First-principles data

When Re adatom on free-standing graphene with a divacancy is calculated with rev-vdW-DF2 on r2SCAN+rVV10 geometries (remark: not checked against measurements; leaving the opening costs more), the penetration barrier through the sheet from the landing site is 1.63 eV.